WC-type ZrSe was studied in PET-OMat-S (machine-learned potential), where its lowest optical-branch frequency at the BZ center (negative for an imaginary mode) equals 227.0 1/cm.
Within PBEsol, Pd2Cd5Au in Cmmm is found to have a lowest optical-branch frequency at the BZ center (negative for an imaginary mode) of 38.64 1/cm.
CuZnGe in F-43m was studied in PBEsol, where its lowest optical-branch frequency at the BZ center (negative for an imaginary mode) equals 149.6 1/cm, its λ equals 0.465 and its electron MFP at 300 K equals 11.71 nm.
Nb11Os in Immm was studied in PBEsol, where its lowest optical-branch frequency at the BZ center (negative for an imaginary mode) equals 115.0 1/cm.
Within PBEsol, Zr6PtSb2 in P-62m (+1.2% biaxial strain in the (11-20) plane) is found to have a lowest optical-branch frequency at the BZ center (negative for an imaginary mode) of 94.06 1/cm.
V2Tl in I4/mmm (on the lattice of Nb2Tl) was studied in HSE06, where its lowest optical-branch frequency at the BZ center (negative for an imaginary mode) equals 86.61 1/cm.
Ag2Zn5Al in I4/mmm was studied in PBEsol, where its lowest optical-branch frequency at the BZ center (negative for an imaginary mode) equals 72.82 1/cm, its basal-plane resistivity due to electron-phonon scattering at 300 K equals 7.781 μΩ cm, its phonon contribution to the c-axis resistivity at 300 K equals 8.120 μΩ cm, its λ equals 0.488 and its electron MFP at 300 K equals 11.36 nm.
Ba3HfZr2O9 in P-3m1 (+2.25% shear strain between [0001] and [11-20]) was studied in PBEsol, where its lowest optical-branch frequency at the BZ center (negative for an imaginary mode) equals 79.95 1/cm.
Mg2SnZn2O5 in R3m was studied in PBEsol, where its lowest optical-branch frequency at the BZ center (negative for an imaginary mode) equals 14.24 1/cm.
Within HSE06, La4SiGeS2 in I-4m2 is found to have a lowest optical-branch frequency at the BZ center (negative for an imaginary mode) of 84.86 1/cm.
Within PBEsol+D3, KAgO2 in C2/m (remark: doubtful: it relaxed to a cell whose proportions differ from the given one's by over 8%) is found to have a lowest optical-branch frequency at the BZ center (negative for an imaginary mode) of 114.7 1/cm.
In6WO12 in R-3 was studied in PBEsol, where its lowest optical-branch frequency at the BZ center (negative for an imaginary mode) equals 87.82 1/cm, its ⟨ε∞⟩ equals 5.461, its n∞ (orientational average) equals 2.337 and its extraordinary minus ordinary refractive index equals -0.072.
ScCdAlO4 in R3m was studied in r2SCAN, where its lowest optical-branch frequency at the BZ center (negative for an imaginary mode) equals 82.65 1/cm.
Within r2SCAN, AgCd2AlTe4 in I-42m (+1.5% biaxial strain in the (001) plane) is found to have a lowest optical-branch frequency at the BZ center (negative for an imaginary mode) of 33.42 1/cm.
Within PBEsol, Mg3Y6Cu2Ni in Cmmm (-0.5% biaxial strain in the (010) plane) is found to have a lowest optical-branch frequency at the BZ center (negative for an imaginary mode) of 62.94 1/cm.
Sn4PbSe5 in I4/m (at 8 GPa) was studied in SOGGA, where its lowest optical-branch frequency at the BZ center (negative for an imaginary mode) equals 37.79 1/cm.
Cu5Si in P-62m (-2% uniaxial strain along [11-20]) was studied in HSE06, where its lowest optical-branch frequency at the BZ center (negative for an imaginary mode) equals 99.41 1/cm.
Within GFN1-xTB (tight binding), Ga4Al4P3As5 in Cm is found to have a lowest optical-branch frequency at the BZ center (negative for an imaginary mode) of 49.24 1/cm.
B20 NiSi in P213 (-3% biaxial strain in the (001) plane) was studied in LDA, where its lowest optical-branch frequency at the BZ center (negative for an imaginary mode) equals 86.55 1/cm.
Sr4Te3 in R-3m (+2% uniaxial strain along [11-20], other dimensions held) was studied in r2SCAN, where its lowest optical-branch frequency at the BZ center (negative for an imaginary mode) equals 36.67 1/cm.
KGaSnS4 in I-4 was studied in PBEsol, where its lowest optical-branch frequency at the BZ center (negative for an imaginary mode) equals 66.77 1/cm, its ⟨ε∞⟩ equals 4.901, its n∞ (orientational average) equals 2.214 and its extraordinary minus ordinary refractive index equals -0.056.
BeCd2ZnSe4 in R3m (on the lattice of BeCd2ZnS4) was studied in PBEsol, where its lowest optical-branch frequency at the BZ center (negative for an imaginary mode) equals -25.10 1/cm.
Within r2SCAN, InGaS2 in Pmn21 (-0.8% uniaxial strain along [010]) is found to have a lowest optical-branch frequency at the BZ center (negative for an imaginary mode) of 51.77 1/cm, a directionally averaged lattice thermal conductivity κL at 300 K of 6.849 W m⁻¹ K⁻¹ and an average lattice thermal conductivity of the isotopically pure crystal at 300 K of 6.892 W m⁻¹ K⁻¹.
Within HSE12s, Y2FeZnC in P4/mmm (+1.2% uniaxial strain along [110]) is found to have a lowest optical-branch frequency at the BZ center (negative for an imaginary mode) of 73.38 1/cm.